Calculated properties

formula & method & remark & result \\
\hline
Ir monomer at a B step, the kind with triangular microfacets, on Ir(111) & transition-state theory on RPBE with r2SCAN+rVV10's prefactor & the same calculation in r2SCAN+rVV10 missed its lab check on barriers & k$_{terrace}$ per path for hopping (T = 25 °C) 1.2e+06 s⁻¹; k$_{terrace}$ per path for hopping (T = 100 °C) 2.1e+07 s⁻¹; k$_{terrace}$ per path for hopping (T = 250 °C) 5.9e+08 s⁻¹; k$_{terrace}$ per path for hopping (T = 400 °C) 3.8e+09 s⁻¹ \\
isolated Ru adatom at the B-type step of Ru(0001), triangular microfacet, with every third step-edge site occupied by Al & transition-state theory on PBEsol & the same calculation in r2SCAN+rVV10 missed its lab check on barriers; functionals disagree on its spin; the added element's arrangement is assumed & k$_{terrace}$ per path for hopping (T = 25 °C) 0.011 s⁻¹; k$_{terrace}$ per path for hopping (T = 100 °C) 8.7 s⁻¹; k$_{terrace}$ per path for hopping (T = 250 °C) 18000 s⁻¹; k$_{terrace}$ per path for hopping (T = 400 °C) 1.3e+06 s⁻¹ \\
single Ir adatom at a triangular-microfacet step edge (B step) on the (111) face of Cu & transition-state theory on RPBE with r2SCAN+rVV10's prefactor & the same calculation in r2SCAN+rVV10 missed its lab check on barriers; the adatom is metastable, as it's lower once it enters or rearranges the surface; only a scale, as the barrier is under 3 kT & k$_{terrace}$ per path for hopping (T = 250 °C) 1.8e+11 s⁻¹; k$_{terrace}$ per path for hopping (T = 400 °C) 3.1e+11 s⁻¹ \\
one adsorbed Rh atom at a B-type step (triangular microfacet) of Rh(111) with an alternating Rh–Ni step edge & transition-state theory on RPBE with PBEsol's prefactor & the same calculation in r2SCAN+rVV10 missed its lab check on barriers; the program warned about an electronic state; functionals disagree on its spin; the slab's magnetism may be an artefact; the added element's arrangement is assumed & k$_{terrace}$ per path for hopping (T = 25 °C) 2.3e+09 s⁻¹; k$_{terrace}$ per path for hopping (T = 100 °C) 9.2e+09 s⁻¹; k$_{terrace}$ per path for hopping (T = 250 °C) 4.5e+10 s⁻¹; k$_{terrace}$ per path for hopping (T = 400 °C) 1.1e+11 s⁻¹ \\